At the GGA-PBEsol level, Pb3GeO8 (space group R-3) shows a bulk modulus of 168 GPa.
According to GGA-PBEsol, tetragonal Nb2VZn (space group P4/mmm) has a bulk modulus of 172 GPa.
According to rVV10, monoclinic NiC2N2Se2 (space group C2/m) has a bulk modulus of 27 GPa.
At the PET-OMat-S (machine-learned potential) level, rhombohedral BaSrPdZn (space group R3m) shows a bulk modulus of 29 GPa.
At the MACE-MPA-0 (machine-learned potential) level, LaRh2Zn2B (space group P4/mmm) shows a bulk modulus of 115 GPa.
At the rVV10 level, monoclinic TiSe2Br2 (space group C2/m) shows a bulk modulus of 27 GPa.
At the GGA-PBEsol level, Sr2MgCdAl8 (space group Immm) shows a bulk modulus of 47 GPa.
According to HSE06 hybrid DFT, trigonal In2BNAs2 (space group P3m1) has a bulk modulus of 85 GPa.
According to PET-MAD-S 1.6 (machine-learned potential), orthorhombic Cu2CdGeS2Se2 (space group Fmm2) has a bulk modulus of 64 GPa.
At the MACE-MPA-0+D3(BJ) (machine-learned potential) level, trigonal AlAsSnSe (space group P3m1) shows a bulk modulus of 22 GPa.
According to GGA-PBEsol, WFe2Ni (space group I4/mmm) has a bulk modulus of 263 GPa.
At the r2SCAN meta-GGA level, orthorhombic Pt2B (space group Pnnm) shows a bulk modulus of 240 GPa.
At the GGA-PBEsol level, CdInGaTe4 (space group I-4) shows a bulk modulus of 29 GPa.
According to GGA-PBEsol, rhombohedral NbW3Ni2Al6 (space group R3m) has a bulk modulus of 197 GPa.
At the optB88-vdW level, tetragonal CaRhN (space group P4/mmm) shows a bulk modulus of 111 GPa.
According to MACE-MPA-0+D3(BJ) (machine-learned potential), triclinic ZnScGaS3Te (space group P1) has a bulk modulus of 39 GPa.
At the MACE-MPA-0 (machine-learned potential) level, Co3NiCu2Sn2 (space group Fmmm) shows a bulk modulus of 150 GPa.
According to PET-OMAD-S (machine-learned potential), cubic SrPt4Ag (space group F-43m) has a bulk modulus of 152 GPa.
According to GGA-PBEsol, orthorhombic V2Mn3Al (space group Cmmm) (remark: doubtful) has a bulk modulus of 217 GPa.
At the PET-OMAD-S (machine-learned potential) level, cubic Cd4LaY (space group F-43m) shows a bulk modulus of 61 GPa.
According to PET-OMAD-S (machine-learned potential), tetragonal InAl2P2As (space group I-4m2) has a bulk modulus of 71 GPa.
At the HSE06 hybrid DFT level, tetragonal In2TeSe (space group P4mm) shows a bulk modulus of 38 GPa.
According to PET-OMat-S (machine-learned potential), monoclinic Ag2HgSiSe3Te (space group Cm) has a bulk modulus of 42 GPa.
According to PET-OMat-S (machine-learned potential), tetragonal WMn2Pt (space group P4/mmm) has a bulk modulus of 92 GPa.